ScHfIrCu(110) slab (F-43m), 6.8 Å thick film
functional: DFT (r2SCAN)
average DOS within approximately ±0.2 eV of the Fermi level: 0.591 states/eV per atom